{"compound": "alpha-AlAsO₄", "system": "Mg on the Al site", "method": "r2SCAN with HSE06 band edges", "remark": "further charges may be stable", "emission bandwidth at 300 K for electron capture by a center of charge 0 [eV]": 0.78}
{"compound": "triclinic ordered RbSbSe₁.₅S₀.₅", "space_group": "P1", "system": "Se monovacancy, Wyckoff position 1a (0.93, 0.46, 0.93)", "method": "r2SCAN+rVV10 with HSE06 band edges", "remark": "further charges may be stable", "zero-phonon line for electron capture in charge state +1 [eV]": 1.37, "reorganization energy for electron capture by the q = +1 defect [eV]": 0.69, "mean phonon energy E_ph for capture of an electron by the +1 charge state [meV]": 16, "S (Huang–Rhys, lower bound) for e⁻ capture at q = +1": 44.5, "classical ΔE_b for nonradiative electron capture at charge +1 [eV]": 0.17, "peak emission energy E_em for electron capture at charge +1 (if radiative) [eV]": 0.68}